We ran LAK on r2SCAN geometries on an O atom (bonded to 3 Ga; 2.95 Å from the defect) at an O vacancy with one H 4.1 Å away (charge -1; as H on metal; the missing O was bonded to 2 Ga and 1 Zn; the metals nearest to the vacant site are Zn at 1.3 Å, Ga at 1.4 Å, Ga at 2.5 Å, Ga at 3.3 Å and Ga at 3.7 Å) in a-GaZnO (Ga:Zn = 2:1) (remark: such values missed their lab check; a learned potential made the glass; metals trap two of the electrons; includes a lasting rearrangement of the glass) and found that its quadrupole coupling C_Q of ¹⁷O is 4.50 MHz.
When an O atom (bonded to 4 Zn at 1.93 to 2.04 Å) in a-InZnO (In:Zn = 1:5) (defect-free, melt-quenched sample 5) is calculated with r2SCAN (remark: such values missed their lab check; a learned potential made the glass; the sign means little, as η is near 1), the quadrupole coupling C_Q of ¹⁷O is -2.57 MHz and the field-gradient asymmetry η is 0.95.
When an O atom (bonded to 1 In and 2 Ga; 3.24 Å from the defect) at an O vacancy holding two H (charge 0; as two H on metals; the missing O was bonded to 3 Ga; nearest metals Ga at 1.9 Å, Ga at 1.9 Å, Ga at 2.1 Å, Ga at 3.1 Å and Ga at 3.6 Å) in amorphous In-Ga oxide (In:Ga = 1:5) is calculated with LAK on r2SCAN geometries (remark: such values missed their lab check; a learned potential made the glass), the quadrupole coupling C_Q of ¹⁷O is 5.01 MHz.
When an O atom (bonded to 3 In at 2.06 to 2.10 Å) in amorphous-phase In2O3 (defect-free, melt-quenched sample 5) is calculated with HSE06 on r2SCAN geometries (remark: such values missed their lab check; a learned potential made the glass), the quadrupole coupling C_Q of ¹⁷O is 5.53 MHz.